{"formula": "cubic Au (111)/rhombohedral Bi₃Se₄ (0001)", "xc": "r²SCAN+rVV10", "work of separation W_sep [J/m2]": 0.674, "smallest cross-interface atomic separation [Å]": 2.72, "contact potential difference Φ(Au) − Φ(Bi₃Se₄) [eV]": 0.476}
{"formula": "I4/m Ti5Te4(110) on P-421m BaSe3(001)", "xc": "r²SCAN+rVV10", "smallest cross-interface atomic separation [Å]": 2.34, "interfacial dipole [eV]": -1.19}
{"formula": "cubic BaO (100)/cubic GaP (100) junction", "xc": "r²SCAN+rVV10 with HSE06 band edges", "valence-band offset (BaO minus GaP) [eV]": -1.78, "conduction-band offset (BaO minus GaP) [eV]": -0.762}
{"formula": "Cmc21 Cs2Se3(010) on Fd-3m Si(110), fit 3", "xc": "r²SCAN+rVV10", "work of separation W_sep [J/m2]": 0.694, "smallest cross-interface atomic separation [Å]": 2.38, "interfacial dipole [eV]": -2.63}
{"formula": "P-3m1 ZrS2(0001) on Fm-3m SrTe(100)", "xc": "r²SCAN+rVV10 with HSE06 band edges", "valence-band offset (ZrS₂ minus SrTe) [eV]": -1.71, "conduction-band offset (ZrS₂ minus SrTe) [eV]": -2.24}
{"formula": "Pmmn Cu3Sn(001) on Fm-3m Au(100)", "xc": "r²SCAN+rVV10", "work of separation W_sep [J/m2]": 2.08, "smallest cross-interface atomic separation [Å]": 2.56, "contact potential difference Φ(Cu₃Sn) − Φ(Au) [eV]": -0.507}
{"formula": "CH on Bi2Te3", "xc": "HSE06 with r²SCAN's spin-orbit shift", "theoretical band gap of CH [eV]": 4.32}
{"formula": "Sc3Si5 on CdS(000-1)", "xc": "DFT-r2SCAN", "interfacial energy [J/m2]": -1.32}
{"formula": "trigonal PtSe₂ (0001)/cubic LaPt₂ (111)", "xc": "r²SCAN+rVV10", "smallest cross-interface atomic separation [Å]": 2.32, "contact potential difference Φ(PtSe₂) − Φ(LaPt₂) [eV]": 1.04}
{"formula": "orthorhombic NiGe (101)/cubic CoSi₂ (110)", "xc": "r²SCAN+rVV10", "work of separation W_sep [J/m2]": 3.35, "smallest cross-interface atomic separation [Å]": 2.17, "contact potential difference Φ(NiGe) − Φ(CoSi₂) [eV]": -0.358}
{"formula": "ML phosphorene contacted by Rh (110)", "xc": "r²SCAN+rVV10 with HSE06 band edges", "remark": "the sheet didn't stay whole; this method failed a lab check: a barrier's change between two contacts, against spectra", "electron Schottky barrier [eV]": 0.645, "hole Schottky barrier [eV]": 0.872}
{"formula": "hexagonal MgTe (10-10)/tetragonal BaHI (001) junction", "xc": "r²SCAN+rVV10 with HSE06 band edges", "valence-band offset (MgTe minus BaHI) [eV]": 0.224, "conduction-band offset (MgTe minus BaHI) [eV]": -0.156}